Simulation summary

- Ga3FeN4 [P-43m]: RPA@r²SCAN (remark: not the ground state) formation energy -0.40 eV per atom
- ScAsSe [Pnma, orthorhombic]: DFT-LDA (remark: doubtful: it includes the strain energy of another functional's geometry) formation energy -1.29 eV per atom
- Au2CuAgGe8P8 [P2]: DFT (r2SCAN) formation energy 0.18 eV per atom
- NbTe5 [Cmcm, orthorhombic], 2D slab, layer count 1: r²SCAN+SOC (remark: doubtful: it includes the strain energy of another functional's geometry) formation energy -0.24 eV per atom
- FeAl3La4C4N4 [I-42m, tetragonal]: DFT (r2SCAN) formation energy -0.58 eV per atom
- Ti2SiAsTe2 [P-4m2, tetragonal]: HSE06+D3(BJ) (remark: doubtful: it includes the strain energy of another functional's geometry) formation energy -0.77 eV per atom
- Sc5RbTe7Se [Cm, monoclinic]: DFT (PBEsol) formation energy -1.31 eV per atom
- Bi2SSeTe [P21/m, monoclinic]: r²SCAN-L (remark: doubtful: it includes the strain energy of another functional's geometry) formation energy -0.37 eV per atom
- Cr2Nb2VTi2 [C2/m, monoclinic]: MACE-MPA-0 (machine-learned potential) formation energy 0.08 eV per atom
- ScZrZn2 [Fm-3m]: DFT-LDA (remark: doubtful: it includes the strain energy of another functional's geometry) formation energy -0.31 eV per atom
- D011 Al3Ni: BEEF-vdW (remark: doubtful: it includes the strain energy of another functional's geometry) formation energy -0.39 eV per atom [expt.: formation enthalpy = -150.6 kJ/mol, or -0.3902 eV/atom]
- CrMo4V4 [I4/mmm, tetragonal]: hybrid DFT (HSE06) (remark: doubtful: it includes the strain energy of another functional's geometry) formation energy 0.01 eV per atom
- La2InGa [P4/mmm]: optB88-vdW (remark: doubtful: it includes the strain energy of another functional's geometry) formation energy -0.54 eV per atom
- ordered Sr0.5Ca1.5SnO4 [Amm2, orthorhombic]: hybrid DFT (HSE06) formation energy -2.43 eV per atom
- SrBaGeO4 [P21/m, monoclinic]: DFT (r2SCAN) formation energy -2.68 eV per atom
- Ru2Sc3Mg [P4/mmm, tetragonal]: hybrid DFT (HSE06) (remark: doubtful: it includes the strain energy of another functional's geometry) formation energy -0.61 eV per atom